DFT results

* pristine m-HfO₂(1̄11) surface, band of the skeletal bend at N bonded to two C and two Hf (mixed with the antisymmetric Hf-N stretch of N bonded to two C and two Hf; skeletal bend at Hf bonded to N and six O; the lower in wavenumber of 2 such; one mode per cell) at the reacting site after the step SiMe3(NMe2) → SiMe3* + NMe2*, 1.3 nm² per periodic cell: r2SCAN+rVV10 (remark: the product may have lower forms; less sure, as it couples to atoms that were held) contribution of the assigned motion to the band 38 %
* gas-phase reaction GaMe3(OMe2) → GaMe3 + Me2O: ωB97M(2)//PBE0-D3(BJ) (remark: this method missed its lab check) bond dissociation enthalpy (BDE) at 298 K 54.1 kJ/mol